Simulation summary

Task: estimate the DFT-r2SCAN result for a Zr substitutional on Hf (site 1 of 2) in Hf2N3Ti (space group #11) (12.5% Zr-doped).
Answer: lattice constant a 5.449 Å, lattice constant b 3.152 Å, lattice constant c 7.694 Å, mean distance from the doped site to its 6 nearest neighbours 2.271 Å and change in volume per atom 0.312 %

Q: What does DFT-r2SCAN give for Zn substituting for Cu in Cu2NiAsS4 (space group I-42m) (1 in 8)?
A: The lattice constant a is 5.264 Å, the lattice constant c is 10.37 Å, the mean distance from the doped site to its 4 nearest neighbours is 2.332 Å and the change in volume per atom is 1.004 %.

Task: estimate the r²SCAN+rVV10 result for a Zr substitutional on Ti in PdTe4Ti (space group #164) (site fraction 1/4).
Answer: lattice constant a 3.953 Å, lattice constant c 11.92 Å, mean distance from the doped site to its 6 nearest neighbours 2.890 Å and change in volume per atom 1.411 %

Q: What does DFT-r2SCAN give for a Sn substitutional on Al (next to 4 As) in Al2As4Ga5P3 (space group #1) (site fraction 1/4)?
A: The lattice constant a is 3.995 Å, the lattice constant b is 6.853 Å, the lattice constant c is 11.93 Å, the mean distance from the doped site to its 4 nearest neighbours is 2.635 Å and the change in volume per atom is 2.397 %.